GeBr$_4$ (I$\bar{4}$2m, no. 121), at 6 GPa; DFT (LDA); m$_e$*: 0.64 mₑ
CdZn$_6$Te$_7$ (R3m, no. 160); DFT (PBEsol); m$_e$*: 0.08 mₑ
Ga$_3$Al$_3$P$_4$N$_2$ (P3m1, no. 156); HLE17; m$_e$*: 0.20 mₑ
Ca2HgO3 (Immm); DFT (r2SCAN); m$_e$*: 0.34 mₑ